Calculated properties

AlW2TiC2 (P63/mmc) (ε_biax = +1.5% in the (0001) plane) was studied in r²SCAN, where its out-of-plane strain ε⊥ for the (0001) orientation equals -1.088 %.
Within GGA-PBEsol, VTiHf2O8 (Pmmn) is found to have a net magnetic moment μ of 0.1 μB/atom.